At the RPBE//r²SCAN+rVV10 level, the reaction O-Sn(NMe2)3* + H2O + H2O → O-Sn(NMe2)2(OH)* + HNMe2 + H2O (co-reactant's ligand exchange; following O-H* + Sn(NMe2)4 → O-Sn(NMe2)3* + HNMe2; the grafted Sn is bonded to one O of the surface) on low-cristobalite SiO2(101) with 4.9 single silanol groups per square nanometre (1.63 nm² surface cell) (remark: r2SCAN+rVV10 missed its lab check on barriers) shows a transition-state energy relative to the adsorbed state of 0.65 eV, a TS energy vs. separated reactants of 0.04 eV, a reverse reaction barrier relative to the adsorbed product state of 0.51 eV and an energetic span of the reaction path, desorption included (largest rise from any state to a later one) of 0.65 eV. According to RPBE//r²SCAN+rVV10, the etch step (*Si)2GeCl2 + Cl2(g) → (*Si)GeCl3 + *SiCl (Cl2 breaking the Ge-Si back bond; once the site has reacted with 1 Cl2) on Si0.5Ge0.5(100)-(2×1), with one Cl on each dimer atom (Ge site with initial d(Ge–Cl) = 2.14, 2.24 Å and d(Ge–Si) = 2.37, 2.46 Å, 1.22 nm² supercell) (remark: r2SCAN+rVV10 missed its lab check on barriers; a lower path may exist; includes the strain of a crowded layer; one random arrangement of the alloy) has a ΔE‡ relative to the adsorbed state of 1.07 eV, an ETS relative to the separated reactants of 1.24 eV, an activation barrier in the reverse direction of 2.56 eV and a max_(i<j) (Ej − Ei) along the reaction path of 1.24 eV. According to ωB97M-V//r²SCAN+rVV10, the reaction Si-H* + RuCp2 → Si-Ru(C5H5)* + CpH (RuCp2 = bis(cyclopentadienyl)ruthenium) on H-terminated 4H-SiC(0001) (one H per surface Si atom) (0.98 nm² supercell) (remark: r2SCAN+rVV10 missed its lab check on barriers; a higher saddle may lie on the way; on the hexagonally stacked one of this polytype's two terraces) has a ΔE‡ (from the adsorbed state) of 3.48 eV and an apparent activation energy relative to the separated reactants of 2.98 eV. According to r²SCAN+rVV10, the reaction Si-O + HCl → Si-Cl + H-O of one molecule with one Si-O bond in phosphosilicate glass (PSG) with P:Si = 1:8 (Si32P4O74 model) (scissile bond of 1.63 Å chosen to give a low-energy product, attacked Si center 4-fold coordinated by O, departing O 2-fold by Si with a bond angle of 137°) (remark: barely checked against measurements; the glass is a bond-switching model; probably about 0.2 eV too low, to judge by coupled cluster on molecules; the starting state may be no true minimum) has an activation barrier ΔE‡ referenced to the molecule's most stable precursor state at the bond of 2.61 eV. At the rev-vdW-DF2//r²SCAN+rVV10 level, the reaction PH3(g) + CH3* → PH2* + CH4(g) (exchange with a surface group; the molecule's H atom bonds to the surface group's C atom, and the rest of the molecule stays on the surface) at a surface Ga atom on otherwise adsorbate-free GaAs(110) surface (H* on an As next to the site, 1.35 nm² cell) (remark: not checked against measurements) shows a transition-state energy relative to the adsorbed state of 1.15 eV, a TS energy vs. separated reactants of 0.43 eV and a reverse reaction barrier relative to the adsorbed product state of 1.31 eV. According to ωB97M-V//r²SCAN+rVV10, the reaction N-H* + Si2Cl6 → N-Si(SiCl3)Cl2* + HCl (first ligand exchange; SiCl3 = trichlorosilyl) on β-Si3N4(0001) with 6.0 NH2 and 6.0 NH per nm² (1.50 nm² cell) (remark: r2SCAN+rVV10 missed its lab check on barriers) has a transition-state energy relative to the adsorbed state of 0.64 eV and a TS energy vs. separated reactants of -0.18 eV. According to r²SCAN+rVV10, the reaction Ru(dmbd)(CO)3 → Ru(dmbd)(CO)2* + CO* (dissociative adsorption; dmbd = 2,3-dimethylbutadiene) on bare Mo(110) (1.12 nm² cell) (remark: this method missed its lab check on barriers) has a transition-state energy relative to the adsorbed state of 0.38 eV, a TS energy vs. separated reactants of -5.22 eV and a ΔE‡_rev of 0.36 eV. According to r²SCAN+rVV10, the reaction Si-H* + SiMe3(NMe2) → Si-SiMe3* + HNMe2 (SiMe3(NMe2) = (dimethylamino)trimethylsilane) on Si(100)-(2×1), with one NH2 and one H on each dimer, and every NH2 on the same side of the row (1.18 nm² cell) (remark: this method missed its lab check on barriers; a higher saddle may lie on the way; the saddle covers only part of the step) has a ΔE‡ (from the adsorbed state) of 1.34 eV and an apparent activation energy relative to the separated reactants of 0.79 eV.